[LAK on r2SCAN geometries] amorphous InGaZnO4, Zn atom (neighbours O at 1.86, 1.99, 2.13 and 2.20 Å; nearest metal Ga at 2.91 Å; 2.14 Å from the defect) at an O vacancy (charge +2; the missing O was bonded to 2 Ga and 1 Zn; nearest metals Zn at 2.1 Å, Ga at 2.4 Å, Zn at 2.9 Å, Ga at 2.9 Å and In at 3.1 Å) (remark: such values missed their lab check; a learned potential made the glass): nuclear quadrupole coupling constant C_Q of ⁶⁷Zn = -38.0 MHz, EFG tensor asymmetry = 0.73